monoclinic TaVO4 (P2/m) | PBEsol+U (remark: not the ground state) | magnetic moment: 0.0 μB per atom
tetragonal KCrF3 (I4/mcm) | PBEsol+U | magnetic moment: 0.8 μB per atom